Simulation summary

We ran PBE on orthorhombic HfZrN2 (Pmmn, #59) (-1% biaxial strain in the (001) plane) and found that its density of states N(E) averaged over approximately E_F ± 0.2 eV is 0.257 states/eV per atom, its total energy per atom referenced to zero strain is 4.446 meV per atom and its mean in-plane stress σ_∥ (positive = tensile) is -5.861 GPa.